compound & space group & method & result \\
\hline
Bi3O2Se3 & I4/mmm & HSE06 & calculated band gap 0.89 eV \\
AlGaCaS4 & No. 63 & r2SCAN+SOC & valence spin splitting 0.00 meV; valence spin splitting coefficient α 0.00 eV Å; conduction spin splitting 0.00 meV; conduction spin splitting coefficient α 0.00 eV Å \\
Nb5Cr3Se20 & No. 6 & r2SCAN+rVV10 & states at the Fermi level per eV per atom of its element (Cr 3d) 0.10; states at the Fermi level per eV per atom of its element (Nb 4d) 0.58; states at the Fermi level per eV per atom of its element (Se 4p) 0.12 \\
Li3Fe3O8 & C2/m & r2SCAN+U & nearest neighbours (Fe–O) 1.86 Å; nearest neighbours (Li–O) 1.91 Å \\
C15H13N3OS2 & No. 2 & r2SCAN+rVV10 & field gradient Vzz (O) -15.7 ×10²¹ V/m²; field gradient's asymmetry (O) 0.12; quadrupole coupling size (O) 9.72 MHz; highest NQR line (O) 2.91 MHz \\
NaInSe2O8 & No. 12 & r2SCAN & electrons per atom (filled shells, O 2p) 4.9; band centre from the valence band top (filled shells, O 2p) -2.27 eV \\
Sn6Ni6Ca & No. 71 & r2SCAN & mean Bader basin volume (Ca) 12.6 Å³; mean Bader basin volume (Ni) 13.6 Å³; mean Bader basin volume (Sn) 20.1 Å³ \\
CuPt3Y4 & No. 6 & r2SCAN & interband ε2 (3 eV) 12; interband ε2 (5 eV) 7.0 \\
PdNi5S8 & No. 216 & r2SCAN & colour CIELAB (L*) 78; colour CIELAB (a*) 4; colour CIELAB (b*) 10; colour CIELAB (C*) 11 \\
Ca3N2 & R-3c & r2SCAN & elastic constant (C11) 141 GPa; elastic constant (C12) 60.9 GPa; elastic constant (C13) 42.8 GPa; elastic constant (C33) 123 GPa; elastic constant (C44) 41.0 GPa; elastic constant (C14) 5.5 GPa \\
SnRuMg & No. 107 & r2SCAN & reflectance (450 nm) 50 %; reflectance (550 nm) 56 %; reflectance (633 nm) 55 %; reflectance (650 nm) 53 % \\
PuLaO2Te & No. 107 & r2SCAN & magnetisation 0.54 T \\